Computed values

r2SCAN with semicore states predicts that a Ga atom (bonded to 4 O at 1.82 to 1.87 Å) in InGaZnO4 with an amorphous structure (defect-free, quenched sample 2) (remark: such values missed their lab check; a learned potential made the glass) has a quadrupole coupling C_Q of ⁷¹Ga of 28.0 MHz.